First-principles data

r2SCAN meta-GGA run on Ti4Pt4GeSi3 (I-42m) finished: formation energy from the elements = -1.04 eV per atom
PET-OMat-S (machine-learned potential) run on MgBeZn4Te6 (P3m1) finished: formation energy from the elements = -0.50 eV per atom